Computed values

r²SCAN predicts that an In3Ru gate electrode on SiO2 (remark: a learned potential made the glass) has an effective work function of 4.077 eV, a work function of the parted electrode of 4.052 eV and a unrelaxed work of separation of 0.078 J/m².
r2SCAN+rVV10 gives tetragonal Ta4N5 (001) grown on cubic RhSi (100) a work of separation of 2.36 J/m², a shortest distance across of 2.18 Å and a contact potential of -1.81 eV.